Relaxed structures from a DFT study of Cl on Te's site at the Zn core of the 30° Shockley partial in ZnTe (F-43m)

They can include metastable forms and reference structures, such as a clean host or a free molecule. Learned potentials proposed many of the starting structures, and made any amorphous part.

The defect in the dipole's cell (ClTe287Zn288, charge -2, net moment 1 μB), relaxed in r2SCAN:
576
Lattice="23.1802 -21.2111 1.0321 21.8721 21.2111 -1.1864 0 0 17.2967" pbc="T T T"
Te 11.878 10.108 -0.554
Zn 29.395 11.075 -0.54
Te 29.393 13.698 -0.497
Te 16.932 6.58 -0.387
Te 24.456 6.621 -0.367
Zn 19.427 7.468 -0.356
Zn 26.934 7.528 -0.431
Te 19.414 10.121 -0.377
Te 26.91 10.166 -0.442
Zn 14.383 10.992 -0.44
Zn 21.91 11.015 -0.381
Te 14.413 13.654 -0.42
Zn 16.921 14.533 -0.352
Zn 24.421 14.567 -0.386
Zn 24.526 3.977 -0.294
Te 21.923 13.663 -0.349
Te 24.46 17.209 -0.308
Zn 19.495 18.087 -0.255
Zn 22.233 0.434 -0.09
Zn 14.738 0.339 -0.003
Zn 19.905 -3.102 0.104
Te 17.43 -3.988 0.169
Zn 27.462 -3.11 0.175
Te 30.065 -7.472 0.3
Te 15.011 -7.52 0.353
Zn 32.562 -6.513 0.412
Te 32.549 -3.838 0.391
Zn 12.477 -3.083 0.353
Zn 10.021 -6.629 0.587
Te 10.004 -4.024 0.641
Zn 35.099 -3.034 0.707
Te 40.166 -4.025 0.762
Zn 5.09 -3.088 0.81
Te 42.817 -0.466 0.908
Te 5.178 -0.44 0.931
Te 35.134 -0.396 1.032
Zn 40.346 0.434 0.972
Zn 2.73 0.458 1.033
Te 40.536 3.084 1.19
Zn 5.512 3.976 1.28
Zn 35.578 4.03 1.366
Te 35.653 6.667 1.411
Te 33.11 3.18 1.535
Zn 8.106 7.474 1.488
Te 10.688 2.972 1.567
Zn 30.661 7.592 1.594
Te 30.649 10.214 1.608
Zn 13.172 3.895 1.72
Te 13.153 6.567 1.678
Te 28.192 6.66 1.728
Te 15.65 10.114 1.732
Zn 25.658 11.043 1.73
Zn 28.156 14.585 1.683
Cl 30.544 0.048 1.778
Zn 28.24 4.02 1.812
Te 20.703 6.603 1.815
Zn 15.653 7.452 1.761
Zn 23.192 7.494 1.797
Te 23.167 10.14 1.779
Zn 18.15 11 1.781
Te 18.174 13.654 1.81
Te 25.661 13.682 1.765
Zn 20.675 14.547 1.819
Te 18.289 3.067 1.875
Te 25.785 3.094 1.877
Zn 20.771 3.953 1.892
Te 20.729 17.196 1.897
Zn 23.232 18.105 1.868
Zn 11.17 0.3 1.981
Zn 25.958 0.453 2.037
Te 23.496 -0.456 2.086
Zn 18.504 0.424 2.092
Te 16.055 -0.476 2.166
Te 26.149 -18.103 2.288
Zn 21.162 -17.22 2.318
Te 21.176 -3.984 2.274
Te 28.816 -3.902 2.329
Zn 16.172 -3.112 2.336
Zn 23.664 -3.104 2.259
Te 21.244 -14.572 2.394
Te 28.752 -14.575 2.407
Zn 23.749 -13.681 2.377
Te 23.778 -11.029 2.399
Zn 18.773 -10.154 2.435
Zn 26.284 -10.14 2.421
Te 18.752 -7.513 2.411
Te 26.288 -7.486 2.385
Zn 21.241 -6.628 2.363
Zn 28.794 -6.557 2.437
Zn 16.273 -13.677 2.484
Te 31.304 -11.065 2.512
Te 16.282 -11.04 2.513
Zn 13.759 -6.651 2.531
Te 13.72 -4.033 2.483
Zn 32.949 0.617 2.494
Zn 33.812 -10.177 2.619
Te 33.825 -7.508 2.579
Zn 31.37 -2.811 2.645
Zn 11.284 -10.148 2.677
Te 11.27 -7.527 2.721
Zn 36.337 -6.648 2.766
Te 36.401 -3.995 2.841
Zn 8.809 -3.101 2.847
Te 6.306 -3.997 2.947
Zn 38.921 -3.127 2.929
Te 8.859 -0.476 3.084
Te 39.085 -0.473 3.105
Zn 44.062 0.447 3.085
Zn 6.437 0.481 3.087
Te 1.474 -0.45 3.18
Zn 36.585 0.377 3.163
Te 6.773 3.109 3.446
Zn 39.285 3.977 3.36
Te 36.81 3.057 3.466
Zn 9.364 3.92 3.64
Zn 34.418 7.567 3.587
Zn 31.993 4.129 3.729
Te 9.351 6.589 3.674
Te 31.915 6.742 3.735
Zn 11.873 7.439 3.82
Te 11.881 10.115 3.774
Zn 29.396 11.073 3.789
Te 29.391 13.698 3.831
Te 14.509 3.044 3.938
Te 29.542 3.113 3.931
Te 16.933 6.59 3.94
Zn 26.937 7.528 3.896
Te 19.412 10.126 3.947
Te 26.91 10.165 3.884
Zn 14.386 10.995 3.886
Zn 21.909 11.018 3.944
Te 14.416 13.656 3.901
Zn 24.419 14.568 3.938
Zn 16.997 3.935 4.019
Zn 24.527 3.973 4.036
Te 24.457 6.618 3.959
Zn 19.429 7.474 3.971
Te 21.921 13.666 3.975
Zn 16.922 14.537 3.975
Te 24.459 17.211 4.013
Te 22.053 3.077 4.068
Zn 19.495 18.089 4.072
Te 27.232 -0.467 4.195
Zn 22.244 0.434 4.238
Zn 29.669 0.477 4.208
Te 12.355 -0.501 4.31
Te 19.78 -0.459 4.266
Zn 14.79 0.418 4.317
Te 24.941 -3.98 4.436
Zn 19.912 -3.103 4.43
Zn 27.449 -3.126 4.424
Te 22.395 -18.113 4.469
Zn 24.912 -17.217 4.457
Te 24.993 -14.564 4.534
Te 22.503 -7.508 4.53
Zn 25.002 -6.629 4.528
Te 17.441 -3.996 4.498
Te 17.503 -14.586 4.626
Zn 19.998 -13.691 4.563
Zn 27.514 -13.691 4.571
Te 20.02 -11.043 4.59
Te 27.541 -11.032 4.587
Zn 22.518 -10.156 4.559
Te 30.078 -7.493 4.611
Zn 17.496 -6.632 4.577
Zn 12.459 -3.11 4.635
Zn 15.037 -10.157 4.688
Zn 30.059 -10.159 4.665
Te 15.016 -7.53 4.682
Te 32.713 -4.012 4.721
Te 12.54 -11.018 4.82
Zn 32.614 -6.648 4.77
Zn 10.024 -6.647 4.907
Zn 33.08 0.601 4.853
Te 10.005 -4.034 4.98
Te 40.166 -4.021 5.09
Zn 5.09 -3.09 5.129
Zn 35.205 -3.128 5.057
Te 42.812 -0.464 5.236
Te 5.183 -0.442 5.239
Zn 40.335 0.432 5.286
Zn 2.734 0.459 5.348
Te 35.44 -0.494 5.385
Zn 10.044 0.301 5.407
Te 40.53 3.083 5.504
Zn 5.525 3.969 5.62
Zn 35.618 4.033 5.636
Te 35.664 6.666 5.72
Te 10.583 2.963 5.809
Te 33.174 3.139 5.846
Zn 8.112 7.45 5.846
Zn 30.665 7.579 5.911
Te 30.651 10.204 5.935
Te 13.126 6.514 6.005
Te 28.201 6.633 6.04
Zn 28.146 14.579 6.01
Zn 13.134 3.813 6.053
Zn 28.269 3.986 6.078
Te 20.704 6.603 6.139
Zn 15.626 7.427 6.087
Zn 23.192 7.493 6.119
Te 15.64 10.095 6.057
Te 23.164 10.139 6.103
Zn 18.142 10.99 6.106
Zn 25.654 11.038 6.054
Te 18.172 13.647 6.135
Te 25.654 13.676 6.089
Zn 20.673 14.546 6.144
Te 18.295 3.067 6.203
Te 25.801 3.08 6.194
Zn 20.776 3.954 6.216
Te 20.731 17.196 6.223
Zn 23.236 18.107 6.193
Te 31.047 -0.444 6.3
Te 23.519 -0.455 6.411
Zn 18.509 0.422 6.409
Zn 25.995 0.436 6.356
Te 16.059 -0.47 6.482
Te 26.156 -18.104 6.611
Zn 21.156 -17.223 6.638
Te 21.182 -3.982 6.602
Te 28.746 -3.973 6.637
Zn 16.16 -3.111 6.646
Zn 23.67 -3.102 6.582
Te 21.241 -14.574 6.715
Te 28.755 -14.582 6.739
Zn 23.746 -13.685 6.698
Te 23.773 -11.033 6.721
Zn 26.281 -10.153 6.739
Te 18.754 -7.512 6.739
Te 26.277 -7.5 6.702
Zn 21.243 -6.627 6.688
Zn 28.79 -6.628 6.746
Zn 31.258 -3.085 6.675
Zn 16.282 -13.676 6.8
Te 31.305 -11.084 6.847
Te 16.286 -11.04 6.838
Zn 18.776 -10.152 6.759
Zn 13.756 -6.635 6.844
Te 13.704 -4.018 6.798
Zn 33.82 -10.224 6.973
Zn 11.282 -10.147 6.999
Te 33.854 -7.565 6.95
Te 11.269 -7.525 7.049
Zn 36.361 -6.692 7.11
Te 36.443 -4.036 7.215
Zn 8.767 -3.064 7.152
Te 6.286 -4.008 7.272
Zn 38.95 -3.135 7.277
Zn 6.474 0.392 7.409
Zn 44.068 0.447 7.408
Te 8.868 -0.51 7.543
Te 39.126 -0.476 7.467
Te 1.482 -0.449 7.502
Zn 36.677 0.476 7.499
Zn 39.327 3.993 7.686
Te 6.757 3.055 7.783
Te 36.836 3.112 7.787
Zn 34.423 7.554 7.893
Zn 9.348 3.787 7.986
Zn 31.938 4.068 7.973
Te 9.359 6.505 8.018
Te 31.927 6.695 8.046
Te 11.887 10.084 8.117
Zn 29.394 11.068 8.109
Zn 11.864 7.409 8.15
Zn 26.941 7.512 8.203
Te 26.911 10.153 8.202
Zn 14.391 10.973 8.218
Te 14.428 13.635 8.246
Te 29.391 13.693 8.153
Te 14.491 3.005 8.265
Te 29.512 3.102 8.254
Zn 16.967 3.921 8.333
Zn 24.534 3.968 8.345
Te 16.928 6.581 8.261
Te 24.458 6.613 8.279
Zn 19.422 7.47 8.291
Te 19.41 10.123 8.27
Zn 21.906 11.018 8.266
Te 21.92 13.666 8.299
Zn 16.932 14.525 8.306
Zn 24.417 14.571 8.261
Te 24.458 17.213 8.341
Zn 29.731 0.462 8.412
Te 22.058 3.075 8.388
Zn 19.509 18.086 8.405
Te 12.338 -0.556 8.505
Te 27.266 -0.456 8.541
Te 19.778 -0.458 8.589
Zn 14.735 0.338 8.644
Zn 22.247 0.431 8.555
Te 22.393 -18.113 8.79
Zn 24.911 -17.218 8.776
Te 17.432 -3.989 8.817
Te 24.952 -3.977 8.761
Zn 19.907 -3.102 8.752
Zn 27.456 -3.106 8.768
Te 17.514 -14.574 8.95
Te 24.99 -14.565 8.856
Zn 20.01 -13.684 8.887
Zn 27.508 -13.688 8.893
Te 20.026 -11.038 8.915
Te 27.539 -11.028 8.91
Zn 22.524 -10.153 8.883
Te 22.509 -7.505 8.854
Te 30.065 -7.491 8.937
Zn 17.491 -6.627 8.9
Zn 25.009 -6.629 8.853
Te 32.587 -3.911 8.943
Zn 15.033 -10.155 9.007
Zn 30.057 -10.159 8.985
Te 15.01 -7.525 9
Zn 32.578 -6.594 9.045
Zn 12.476 -3.085 9.001
Te 12.538 -11.029 9.139
Zn 10.019 -6.632 9.235
Te 10.002 -4.026 9.29
Zn 35.124 -3.15 9.337
Te 40.182 -4.03 9.432
Zn 5.088 -3.087 9.459
Te 42.832 -0.467 9.572
Te 5.175 -0.439 9.581
Zn 40.368 0.44 9.634
Te 35.385 -0.468 9.65
Zn 2.726 0.459 9.683
Te 40.544 3.089 9.837
Zn 5.51 3.974 9.929
Zn 35.686 4.073 9.973
Te 35.67 6.693 10.047
Zn 8.105 7.469 10.137
Zn 33.177 0.719 10.153
Te 10.687 2.97 10.216
Te 33.172 3.279 10.194
Zn 30.669 7.564 10.217
Te 13.155 6.56 10.337
Te 30.653 10.19 10.251
Zn 28.155 14.586 10.328
Zn 13.173 3.89 10.373
Zn 28.251 3.996 10.402
Te 28.199 6.637 10.36
Zn 15.655 7.446 10.414
Zn 23.188 7.494 10.435
Te 15.655 10.107 10.391
Te 23.165 10.14 10.422
Zn 18.154 10.995 10.434
Zn 25.654 11.045 10.366
Te 25.66 13.684 10.408
Te 18.285 3.065 10.519
Te 25.792 3.082 10.517
Zn 20.767 3.953 10.53
Te 20.7 6.602 10.459
Te 18.18 13.649 10.467
Zn 20.68 14.546 10.472
Zn 23.237 18.107 10.522
Zn 11.168 0.299 10.629
Te 20.735 17.195 10.557
Te 23.519 -0.455 10.732
Te 30.962 -0.446 10.697
Zn 18.502 0.423 10.734
Zn 25.992 0.44 10.68
Te 16.053 -0.478 10.812
Te 26.146 -18.103 10.936
Te 21.183 -3.981 10.922
Zn 23.671 -3.101 10.905
Zn 21.172 -17.219 10.967
Te 21.246 -14.571 11.041
Zn 23.752 -13.683 11.024
Te 23.777 -11.031 11.047
Te 26.277 -7.497 11.03
Zn 21.245 -6.626 11.011
Te 28.745 -3.965 10.978
Zn 16.171 -3.114 10.983
Te 28.751 -14.576 11.056
Zn 16.298 -13.663 11.124
Zn 26.284 -10.153 11.067
Zn 18.78 -10.148 11.081
Te 18.755 -7.508 11.059
Zn 28.787 -6.629 11.084
Te 13.719 -4.037 11.13
Zn 31.266 -3.111 11.056
Te 31.302 -11.068 11.163
Te 16.288 -11.031 11.16
Te 33.824 -7.508 11.239
Zn 13.758 -6.655 11.177
Zn 11.283 -10.157 11.319
Zn 33.81 -10.187 11.278
Te 11.269 -7.535 11.367
Zn 36.345 -6.673 11.425
Te 36.393 -4.006 11.512
Zn 8.808 -3.101 11.495
Te 6.305 -3.996 11.594
Zn 38.924 -3.136 11.59
Te 8.859 -0.476 11.732
Zn 44.066 0.449 11.749
Zn 6.438 0.482 11.735
Te 39.09 -0.472 11.781
Te 1.476 -0.449 11.836
Zn 36.646 0.485 11.839
Zn 39.337 3.997 12.016
Te 6.774 3.111 12.095
Te 36.835 3.116 12.126
Zn 34.429 7.563 12.234
Zn 9.365 3.922 12.29
Te 9.351 6.591 12.325
Zn 31.895 4.114 12.38
Te 31.922 6.726 12.378
Te 11.88 10.124 12.432
Zn 29.397 11.071 12.423
Zn 11.873 7.443 12.475
Zn 26.927 7.539 12.511
Te 26.907 10.173 12.518
Zn 14.387 10.995 12.541
Te 29.393 13.696 12.473
Te 14.511 3.041 12.588
Te 29.486 3.122 12.589
Te 16.937 6.586 12.591
Te 24.453 6.62 12.597
Zn 19.432 7.471 12.619
Te 19.417 10.122 12.597
Zn 21.913 11.016 12.591
Te 14.414 13.659 12.565
Te 21.927 13.663 12.625
Zn 16.924 14.534 12.628
Zn 24.423 14.567 12.585
Te 22.046 3.077 12.706
Zn 16.999 3.932 12.667
Zn 24.516 3.975 12.663
Te 24.464 17.21 12.663
Zn 19.493 18.089 12.726
Zn 29.689 0.495 12.848
Te 19.776 -0.461 12.907
Te 27.243 -0.452 12.877
Zn 22.238 0.434 12.87
Te 12.355 -0.502 12.956
Zn 14.791 0.415 12.964
Te 22.396 -18.111 13.123
Zn 24.915 -17.216 13.108
Te 17.441 -3.996 13.145
Te 24.947 -3.974 13.088
Zn 19.912 -3.104 13.076
Zn 27.449 -3.104 13.116
Te 24.994 -14.563 13.184
Zn 20.011 -13.682 13.213
Zn 27.515 -13.691 13.222
Te 20.025 -11.036 13.239
Te 27.54 -11.03 13.238
Zn 22.523 -10.151 13.209
Te 22.507 -7.503 13.178
Zn 17.496 -6.632 13.225
Zn 25.006 -6.626 13.183
Te 17.514 -14.571 13.277
Zn 15.037 -10.158 13.336
Zn 30.06 -10.169 13.319
Te 15.015 -7.531 13.329
Te 30.062 -7.495 13.269
Te 32.575 -3.902 13.296
Zn 12.458 -3.111 13.282
Zn 32.572 -6.592 13.379
Te 12.538 -11.023 13.467
Zn 10.025 -6.649 13.552
Te 10.005 -4.035 13.627
Te 40.16 -4.021 13.749
Zn 35.117 -3.135 13.675
Zn 5.094 -3.088 13.777
Te 42.8 -0.463 13.896
Te 5.187 -0.441 13.889
Te 35.355 -0.456 13.986
Zn 40.325 0.439 13.973
Zn 2.74 0.461 14
Zn 10.046 0.301 14.054
Te 40.533 3.087 14.17
Zn 5.529 3.973 14.27
Zn 35.684 4.072 14.328
Te 35.67 6.694 14.381
Te 10.586 2.965 14.457
Te 33.165 3.299 14.542
Zn 8.115 7.459 14.496
Zn 33.161 0.74 14.559
Zn 30.659 7.593 14.554
Te 30.651 10.215 14.574
Zn 13.136 3.814 14.702
Zn 28.2 4.068 14.708
Te 13.128 6.516 14.653
Te 28.18 6.691 14.672
Zn 15.629 7.427 14.737
Te 15.644 10.096 14.707
Te 23.168 10.138 14.75
Zn 25.657 11.037 14.699
Te 25.657 13.675 14.736
Zn 28.149 14.579 14.654
Te 25.769 3.093 14.834
Te 20.707 6.602 14.787
Zn 23.194 7.493 14.765
Zn 18.146 10.988 14.755
Te 18.175 13.645 14.784
Zn 20.677 14.543 14.793
Zn 23.239 18.105 14.841
Te 18.297 3.065 14.851
Zn 20.777 3.953 14.863
Te 20.734 17.193 14.871
Zn 25.949 0.448 15.005
Te 16.059 -0.471 15.129
Te 23.488 -0.455 15.052
Te 30.945 -0.431 15.072
Zn 18.509 0.421 15.053
Te 21.18 -3.982 15.25
Zn 23.667 -3.101 15.236
Te 26.16 -18.101 15.261
Zn 21.164 -17.219 15.294
Zn 23.749 -13.682 15.349
Zn 21.244 -6.626 15.338
Te 28.742 -3.958 15.312
Zn 16.16 -3.111 15.294
Te 21.242 -14.571 15.367
Te 28.758 -14.577 15.389
Te 23.775 -11.03 15.371
Zn 18.781 -10.148 15.408
Zn 26.282 -10.148 15.393
Te 18.755 -7.509 15.387
Te 26.275 -7.493 15.357
Zn 28.785 -6.62 15.416
Te 13.704 -4.017 15.446
Zn 31.268 -3.118 15.45
Zn 16.297 -13.663 15.457
Te 31.304 -11.071 15.501
Te 16.289 -11.031 15.488
Zn 13.757 -6.634 15.492
Zn 33.805 -10.166 15.605
Zn 11.285 -10.144 15.648
Te 33.814 -7.488 15.574
Te 11.27 -7.523 15.696
Zn 36.334 -6.65 15.751
Te 36.374 -3.988 15.849
Zn 8.77 -3.064 15.799
Te 6.289 -4.008 15.919
Zn 38.904 -3.127 15.915
Te 39.046 -0.467 16.113
Te 1.485 -0.45 16.15
Zn 6.479 0.394 16.058
Zn 44.072 0.447 16.059
Te 8.872 -0.51 16.191
Zn 36.572 0.454 16.27
Zn 39.31 3.989 16.349
Te 6.76 3.057 16.432
Te 36.815 3.103 16.474
Zn 9.351 3.791 16.634
Zn 34.427 7.57 16.571
Te 9.361 6.51 16.665
Te 31.916 6.757 16.702
Zn 31.913 4.148 16.754
Zn 11.862 7.429 16.788
Te 14.495 3.006 16.914
Te 29.449 3.257 16.875
Zn 29.538 0.674 17.03
Te 22.053 3.077 17.04
Zn 16.972 3.921 16.983
Te 12.341 -0.554 17.154
Te 19.768 -0.458 17.237
Te 27.195 -0.451 17.181
Te 22.398 -18.113 17.443
Zn 24.914 -17.215 17.426
Te 24.95 -3.97 17.413
Te 24.992 -14.562 17.506
Zn 20.004 -13.686 17.54
Zn 27.51 -13.681 17.543
Zn 22.522 -10.152 17.535
Te 22.508 -7.504 17.504
Zn 25.008 -6.621 17.514
Te 17.508 -14.577 17.606
Te 20.024 -11.039 17.564
Te 27.541 -11.022 17.561
Zn 30.056 -10.14 17.64
Zn 17.492 -6.625 17.55
Zn 15.037 -10.148 17.661
Te 12.541 -11.015 17.792
